Simulation summary

| compound | case | theory | remark | log10 of the desorption rate constant in s⁻¹ at 200 °C | log10 of the desorption rate constant in s⁻¹ at 300 °C | log10 of the desorption rate constant in s⁻¹ at 400 °C |
|---|---|---|---|---|---|---|
| NiCp(NO) adsorbed on Ni/Si-terminated NiSi(111) | - | detailed balance with unit sticking on optB88-vdW//rev-vdW-DF2 | the same calculation in rev-vdW-DF2 missed its lab check on binding energies | -12.4 | -7.2 | -3.6 |
| Al(Me-amd)(CH3)2 adsorbed on Cu(111) | Me-amd: N,N'-dimethylacetamidinate | detailed balance with unit sticking on optB88-vdW//rev-vdW-DF2 | the same calculation in rev-vdW-DF2 missed its lab check on binding energies | 9.8 | 11.6 | 12.9 |
| AlH2Cl on W(110) | - | detailed balance with unit sticking on rev-vdW-DF2 | this method missed its lab check on binding energies; some starts fell apart, so it may be short-lived | -18.6 | -12.5 | -8.2 |
| I2 adsorbed on Si-terminated MnP-type RhSi(011) (axes b < a < c) | - | detailed balance with unit sticking on RPBE//rev-vdW-DF2 | the same calculation in rev-vdW-DF2 missed its lab check on binding energies; some starts fell apart, so it may be short-lived | 9.6 | 10.6 | 11.2 |
| cyclic CH2CH2CH2CH2CH2CH2 adsorbed on the Si-terminated (10-11) surface of hexagonal MoSi2 | - | detailed balance with unit sticking on rev-vdW-DF2 | this method missed its lab check on binding energies | 10.6 | 11.3 | 11.8 |
| RuCl2(CO)3 adsorbed on Al-terminated RuAl(100) | - | detailed balance with unit sticking on RPBE//rev-vdW-DF2 | the same calculation in rev-vdW-DF2 missed its lab check on binding energies; some starts fell apart, so it may be short-lived | -15.8 | -10.0 | -5.9 |
| SiBr3N(CH3)2 surface species on an WSi2(112) slab (tetragonal, Si-terminated) | - | detailed balance with unit sticking on r2SCAN+rVV10//rev-vdW-DF2 | the same calculation in rev-vdW-DF2 missed its lab check on binding energies | 7.7 | 9.6 | 10.9 |
| SiO on Mo(321) | - | detailed balance with unit sticking on r2SCAN+rVV10//rev-vdW-DF2 | the same calculation in rev-vdW-DF2 missed its lab check on binding energies | -36.9 | -27.6 | -21.1 |
| Al(C2H5)2Cp adsorbed on Al/Co-terminated CoAl(110) | - | detailed balance with unit sticking on rev-vdW-DF2 | this method missed its lab check on binding energies | -11.8 | -6.1 | -2.1 |
| cyclo[C(CH2CH3)(SiH3)CHCHCHCH] adsorbed on Si-terminated CoSi2(111) | - | detailed balance with unit sticking on optB88-vdW//rev-vdW-DF2 | the same calculation in rev-vdW-DF2 missed its lab check on binding energies | 10.1 | 11.3 | 12.0 |
| AlH2Cl adsorbed on the Al/Rh-terminated RhAl(110) surface | - | detailed balance with unit sticking on RPBE//rev-vdW-DF2 | the same calculation in rev-vdW-DF2 missed its lab check on binding energies | -11.0 | -6.4 | -3.1 |
| CH3I on Ni(111) | - | detailed balance with unit sticking on optB88-vdW//rev-vdW-DF2 | the same calculation in rev-vdW-DF2 missed its lab check on binding energies | 5.3 | 6.9 | 8.0 |
| Ir(C2H4)2(acac) on Ir(211) | acac: acetylacetonate | detailed balance with unit sticking on optB88-vdW//rev-vdW-DF2 | the same calculation in rev-vdW-DF2 missed its lab check on binding energies | -13.1 | -7.3 | -3.2 |
| TiCl3* on γ-TiAl(110) with Al termination | - | detailed balance with unit sticking on optB88-vdW//rev-vdW-DF2 | the same calculation in rev-vdW-DF2 missed its lab check on binding energies | -10.9 | -5.9 | -2.5 |
| CH3NH2 adsorbed on the Al/Sc-terminated Al3Sc(111) surface | - | detailed balance with unit sticking on rev-vdW-DF2 | this method missed its lab check on binding energies | 4.7 | 6.6 | 8.0 |
| Ru(0001) with adsorbed cyclo-C(CH3)CH2CH2CH2CH | - | detailed balance with unit sticking on optB88-vdW//rev-vdW-DF2 | the same calculation in rev-vdW-DF2 missed its lab check on binding energies | 3.0 | 5.7 | 7.5 |
| SiBr2 on Si-terminated Mo3Si(110) | - | detailed balance with unit sticking on rev-vdW-DF2 | this method missed its lab check on binding energies; some starts fell apart, so it may be short-lived | -8.6 | -4.1 | -1.0 |
| CH3CH2I on Rh(111) | - | detailed balance with unit sticking on r2SCAN+rVV10//rev-vdW-DF2 | the same calculation in rev-vdW-DF2 missed its lab check on binding energies; the slab's lower magnetic state isn't used | 0.1 | 2.8 | 4.7 |
| SiBr3CH3 on Si-terminated TaSi2(10-12) | - | detailed balance with unit sticking on r2SCAN+rVV10//rev-vdW-DF2 | the same calculation in rev-vdW-DF2 missed its lab check on binding energies | 11.9 | 12.7 | 13.2 |
| Al(CH3CH(CH2)CH3)2I adsorbed on Al-terminated Al3Ta(110) | - | detailed balance with unit sticking on optB88-vdW//rev-vdW-DF2 | the same calculation in rev-vdW-DF2 missed its lab check on binding energies; some starts fell apart, so it may be short-lived | 1.4 | 4.5 | 6.6 |
| Ti(N(CH3)2)3Cp adsorbed on Si/Ti-terminated C54-TiSi2(131) (axes a < b < c) | - | detailed balance with unit sticking on optB88-vdW//rev-vdW-DF2 | the same calculation in rev-vdW-DF2 missed its lab check on binding energies; some starts fell apart, so it may be short-lived | -2.5 | 1.3 | 4.0 |
| Al(CH3CH(CH3)O)Cl2* on Al-terminated Al3Ti(110) | - | detailed balance with unit sticking on r2SCAN+rVV10//rev-vdW-DF2 | the same calculation in rev-vdW-DF2 missed its lab check on binding energies | -11.1 | -6.0 | -2.5 |
| SiHI3/TiSi(210) adsorption system (Si-terminated surface, crystal axes chosen so that b < c < a) | - | detailed balance with unit sticking on optB88-vdW//rev-vdW-DF2 | the same calculation in rev-vdW-DF2 missed its lab check on binding energies; an adsorbate has partly split; some starts fell apart, so it may be short-lived | -5.8 | -1.9 | 0.8 |
| SiCl3CH3/HfSi(210) adsorption system (Si-terminated surface, crystal axes chosen so that b < c < a) | - | detailed balance with unit sticking on rev-vdW-DF2 | this method missed its lab check on binding energies | 9.3 | 10.5 | 11.2 |